First-principles data

Q: What does r²SCAN give for ε-Ag3Sn [Pmmn] ((100)-plane biaxial strain: +1%)?
A: The density of states within about 0.2 eV of the Fermi level is 0.276 states/eV per atom, the energy relative to the unstrained cell is 1.412 meV/atom and the mean in-plane stress, positive in tension is 1.100 GPa.

Task: estimate the PBEsol result for the vanadium chromium oxide VCrO2 [R-3m] (in the VMoO2 lattice).
Answer: density of states within about 0.2 eV of the Fermi level 0.711 states/eV per atom, mean Fermi velocity 2.790 10⁵ m/s, spin polarisation near the Fermi level 14.16 % and largest spin moment on one atom 2.564 μB

Q: What does PBEsol+SOC give for intermetallic Mg2Sc2Co [I4/mmm]?
A: The density of states within about 0.2 eV of the Fermi level is 0.593 states/eV per atom and the largest orbital moment on one atom, in size is 0.034 μB.

Q: What does TASK give for intermetallic VRh7 [P-6m2] (in the VCo7 lattice)?
A: The density of states within about 0.2 eV of the Fermi level is 0.803 states/eV per atom.

Q: What does PBEsol give for Ru3Co [Immm] (remark: doubtful: it relaxed to a cell whose proportions differ from the given one's by over 8%)?
A: The density of states within about 0.2 eV of the Fermi level is 1.383 states/eV per atom, the mean Fermi velocity is 2.816 10⁵ m/s, the spin polarisation near the Fermi level is -22.57 % and the largest spin moment on one atom is 0.943 μB.

Q: What does r²SCAN give for ordered Ba0.5Ca0.5Ta0.5Nb0.5O3 [F-43m] (under uniaxial strain of +1% in the [001] direction)?
A: The density of states within about 0.2 eV of the Fermi level is 0.266 states/eV per atom, the energy relative to the unstrained cell is 1.302 meV/atom and the uniaxial stress, positive in tension is 3.061 GPa.

Task: estimate the rMS-RPBEl result for the magnesium aluminum nitride Mg2Al6N [Fm-3m].
Answer: density of states within about 0.2 eV of the Fermi level 0.497 states/eV per atom

Q: What does PBEsol+SOC give for intermetallic CoCu [P-3m1] (at 10 gigapascals)?
A: The density of states within about 0.2 eV of the Fermi level is 0.750 states/eV per atom, the largest spin moment on one atom is 1.607 μB and the largest orbital moment on one atom, in size is 0.070 μB.

Task: estimate the PBEsol result for intermetallic Zr3MoCo2Cu2 [P4mm].
Answer: density of states within about 0.2 eV of the Fermi level 0.666 states/eV per atom, shear modulus (Hill average) 49.26 GPa, Young's modulus (Hill average) 133.8 GPa, elastic constant C11 239.5 GPa, elastic constant C12 103.4 GPa and elastic constant C13 136.3 GPa

Task: estimate the r²SCAN result for intermetallic TaPd [P4/nmm] (+3% equibiaxial strain in (001), other strain components zero).
Answer: density of states within about 0.2 eV of the Fermi level 0.529 states/eV per atom, mean Fermi velocity 4.584 10⁵ m/s, energy relative to the unstrained cell 42.73 meV/atom and mean in-plane stress, positive in tension 12.93 GPa

Q: What does rev-vdW-DF2 give for Ge3Te4 [R-3m] (remark: doubtful)?
A: The density of states within about 0.2 eV of the Fermi level is 0.571 states/eV per atom.

Q: What does r2SCAN+rVV10 give for intermetallic ScNi2Pt2Au [Imm2]?
A: The density of states within about 0.2 eV of the Fermi level is 0.704 states/eV per atom.

Q: What does LDA give for intermetallic CoPd3 [P4/nmm]?
A: The density of states within about 0.2 eV of the Fermi level is 1.430 states/eV per atom, the spin polarisation near the Fermi level is -20.38 %, the magnetocrystalline anisotropy (positive for an easy axis) is -0.003 meV/atom, the magnetocrystalline anisotropy per volume (positive for an easy axis) is -0.035 MJ/m³ and the orbital moment of the most magnetic element is 0.083 μB.
As measured, Co0.25Pd0.75 (alloy, Fm-3m) has a magnetic anisotropy constant of 0.07 MJ/m³ (perpendicular film anisotropy Ku = MsHk/2, 50 nm sputtered film on MgO seed, nominal composition, approximate).

Task: estimate the rMS-RPBEl result for intermetallic Mg3GaSn4 [Pmmm].
Answer: density of states within about 0.2 eV of the Fermi level 0.432 states/eV per atom

Q: What does r²SCAN give for intermetallic Hf5MnRh4 [P4/mmm] (remark: doubtful)?
A: The density of states within about 0.2 eV of the Fermi level is 0.727 states/eV per atom.

Q: What does N12 give for intermetallic NbAu3Ni [C2/c]?
A: The density of states within about 0.2 eV of the Fermi level is 0.540 states/eV per atom.

Task: estimate the rev-vdW-DF2 result for the zirconium titanium aluminum arsenide ZrTi5AlAs2 [Amm2] (in the Hf5ZrAlAs2 lattice).
Answer: density of states within about 0.2 eV of the Fermi level 0.550 states/eV per atom

Task: estimate the r2SCAN+SOC result for intermetallic YPd5Al4 [P4/mmm] (under uniaxial strain of -1.5% in the [100] direction).
Answer: density of states within about 0.2 eV of the Fermi level 0.379 states/eV per atom

Task: estimate the PBEsol+SOC result for the vanadium gallium oxide V2GaO6 [C2/m].
Answer: density of states within about 0.2 eV of the Fermi level 0.423 states/eV per atom, largest spin moment on one atom 0.497 μB and largest orbital moment on one atom, in size 0.009 μB

Task: estimate the PBEsol result for intermetallic NbPt3 [Pm-3m] (under uniaxial strain of +0.75% in the [001] direction).
Answer: density of states within about 0.2 eV of the Fermi level 1.344 states/eV per atom, mean Fermi velocity 2.541 10⁵ m/s, energy relative to the unstrained cell 0.556 meV/atom and uniaxial stress, positive in tension 1.643 GPa

Q: What does r²SCAN give for intermetallic Mn2Pd3Ni [C2/m]?
A: The density of states within about 0.2 eV of the Fermi level is 0.539 states/eV per atom, the spin polarisation near the Fermi level is -51.76 % and the largest spin moment on one atom is 4.019 μB.

Q: What does SCAN+rVV10 give for Y2Ni2Zn [Immm] (+2.25% shear strain between [100] and [010])?
A: The density of states within about 0.2 eV of the Fermi level is 0.622 states/eV per atom.

Q: What does TM give for the iridium germanide IrGe2 [C2/m]?
A: The density of states within about 0.2 eV of the Fermi level is 0.324 states/eV per atom.

Q: What does LDA give for the iridium silicide Ir3Si [I4/mcm]?
A: The density of states within about 0.2 eV of the Fermi level is 0.594 states/eV per atom.